Computed values

compound & symmetry & system & functional & remark & ordinary R$_{H}$ (B ∥ a, B → 0, 295 K) [×10⁻¹⁰ m³/C] & R$_{H}$ (ordinary, B → 0, B ∥ c, T = 295 K, negative if electron-like) [×10⁻¹⁰ m³/C] & low-field ordinary Hall constant at 295 K, averaged over field directions (positive if hole-like) [×10⁻¹⁰ m³/C] \\
\hline
Pd5SnSi & P4/mmm & r2SCAN structure & HSE06 + Boltzmann transport with a constant relaxation time & the same calculation in r2SCAN missed its lab check on Hall coefficients for a constant mean free path & 7.12 & 1.70 & 5.31 \\